DFT results

## RuCu2Ag [F-43m]
LDA (VWN) results
net moment: 0.30 μB/atom

## L12 TaRh3, -3.6% uniaxial strain along [110], other dimensions held
PET-OMAD-S (machine-learned potential) results
remark: without LO-TO splitting
top optical phonon: 277 cm-1